an extra Pb atom in OSG (SiCOH) in which one quarter of the bridges are CH₂ (in the 0 charge state, mean over the most stable site of each cell) was studied in DFT (r2SCAN) (remark: the glass is a bond-switching model), where its atoms-in-molecules (AIM) charge on Pb equals 0.90 e and its spin moment of the whole cell (N↑ − N↓) equals 0.0 Bohr magnetons.